Simulation summary

We ran DFT-PBEsol on In₂GaAlN₄ (112̄0) in #160 (d_slab = 6.7 Å) and found that its CBM depth below vacuum is 4.50 eV.

When MgGeN₂ (112̄0) in #160 (d_slab = 8.0 Å) is calculated with DFT-PBE, the CBM depth below vacuum is 4.26 eV.

When a free-standing 2D crystal of TiPtSe₃Te in #6 (2-layer) is calculated with r²SCAN+D3(BJ) (remark: doubtful), the CBM depth below vacuum is 4.99 eV.

When a free-standing 2D crystal of In₂SeS in #8 (2-layer) is calculated with PBE+D3(BJ) (remark: doubtful), the CBM depth below vacuum is 4.70 eV.

When the (11-20) surface of CsKBr2 in R-3m (7.5 Å film) is calculated with SCAN, the CBM depth below vacuum is 1.28 eV.

When the (11-20) surface of MgZnNF in P-6m2 (7.0 Å film) is calculated with HSEsol, the CBM depth below vacuum is 2.90 eV.

We ran r²SCAN+D3(BJ) on the (010) surface of Ga3NPAs in Cm (3.7 Å film) and found that its CBM depth below vacuum is 3.46 eV.

We ran rSCAN on NaH (001) in #225 (d_slab = 16.8 Å) and found that its CBM depth below vacuum is 0.80 eV.

We ran RPBE on LaCuOSe (100) in #129 (d_slab = 8.0 Å) and found that its CBM depth below vacuum is 1.80 eV.

When a free-standing 2D crystal of NiTiO₂Br₂ in #25 (layer number N = 1) is calculated with rev-vdW-DF2 (remark: doubtful), the CBM depth below vacuum is 6.04 eV.

We ran DFT (LDA) on BaCP₂ (101̄0) in #166 (d_slab = 9.0 Å) and found that its CBM depth below vacuum is 3.83 eV.

We ran DFT (LDA) on a neutral Se antisite on the Te site in a sheet of Sb₂Se₂Te (cell size N_atoms = 35) (remark: doubtful) and found that its CBM depth below vacuum is 4.60 eV.